{"formula": "CdSSe4Zn4", "sg": "I-4m2", "xc": "Stillinger-Weber (force field)", "shear modulus (Hill average) [GPa]": 30.77, "Young's modulus (Hill average) [GPa]": 80.08, "elastic constant C11 [GPa]": 109.8, "elastic constant C12 [GPa]": 40.26, "elastic constant C13 [GPa]": 51.05, "elastic constant C33 [GPa]": 100.6}